First-principles data

At the DFT-r2SCAN level, Cl diffusion along the coherent interface of Rh(111) with Ru(0001) (1:1 interface supercell, azimuthal rotation 0°, misfit strain of -0.6% and -0.6% taken up by Ru) (remark: this method missed its lab check; an idealized interface) shows an energy penalty for substitutional occupancy by Cl relative to its most stable state there of 0.00 eV, an E(Cl_Rh + V_Rh pair) − E(most stable Cl state there) of 0.40 eV and an energy difference between the Cl interstitial or interstitialcy and the most stable state of Cl there of 2.50 eV. According to DFT-PBEsol, diffusion of Cl along the Σ9 (221)[1-10] symmetric tilt grain boundary of fcc Rh (remark: the same calculation in r2SCAN missed its lab check) has an energy penalty for substitutional occupancy by Cl relative to its most stable state there of 0.00 eV, an E(Cl_Rh + V_Rh pair) − E(most stable Cl state there) of 0.60 eV and an energy difference between the Cl interstitial or interstitialcy and the most stable state of Cl there of 0.52 eV.